Computed values

Crystal & Symmetry & Functional & Shear modulus [GPa] & Young's modulus [GPa] \\
\hline
Li$_{2}$PdSb & F$\bar{4}$3m & r2SCAN+rVV10 & 33 & 87 \\